Compound  Case  Functional  Remark  Mean length of the stretching bonds [Å]
α-cristobalite SiO2(101) with 4.9 single silanols per nm²  band of the O-H stretch of hydrogen-bonded OH bonded to Ru and Si (one mode per cell) at the reacting site after the step O-Ru(C5H5)(CO)2* + H2O → O-Ru(OH)(CO)2* + CpH (earlier: RuCpEt(CO)2 binds at O-H and loses Et as C2H6), 1.6 nm² cell  GGA-PBEsol  the product may have lower forms  0.994